formula & symmetry & theory & computed energy band gap [eV] & experiment \\
\hline
CsSiHTeSe & Cm & HSE06 & 1.9 & - \\
Pt$_{5}$CaSi$_{3}$ & Cmcm, no. 63 & r²SCAN & 0.0 & - \\
Ba2ThTiS6 & C2/m & HSE06 & 1.7 & - \\
OsRa$_{2}$O$_{6}$ & Fm$\bar{3}$m, no. 225 & HSE06 & 2.3 & - \\
V$_{2}$Be$_{2}$O$_{7}$ & C2/c, no. 15 & HSE06 & 4.4 & - \\
Mn$_{2}$YSrO$_{6}$ & Pmn2$_{1}$, no. 31 & HSE06 & 0.0 & - \\
Ge$_{4}$SbTe$_{5}$ (GST-415) & Immm, no. 71 & r²SCAN+rVV10 & 0.0 & - \\
TiCdRb$_{2}$S$_{4}$ & Pmmn, no. 59 & r²SCAN+rVV10 & 2.1 & - \\
NiK$_{2}$O$_{2}$ & I4/mmm, no. 139 & r²SCAN+U & 2.6 & - \\
HfAc$_{2}$Tl$_{2}$S$_{6}$ & C2/m, no. 12 & HSE06 & 2.3 & - \\
Ni2GeSi & Pmc21 & HSE06 & 0.0 & - \\
TaSr$_{2}$Rb$_{3}$O$_{6}$ & C2/m, no. 12 & HSE06 & 4.8 & - \\
Be$_{2}$CaP$_{2}$ & P$\bar{3}$m1, no. 164 & HSE06 & 1.4 & - \\
NiCuZnAl & F-43m & r²SCAN & 0.0 & - \\
OsSi$_{2}$ (osmium disilicide) & Cmce, no. 64 & HSE06 & 1.4 & band gap 1.4 eV (β-FeSi2 type, orthorhombic, 300 K, indirect) \\
BaSiTeO$_{6}$ & P$\bar{3}$1c, no. 163 & HSE06 & 5.3 & - \\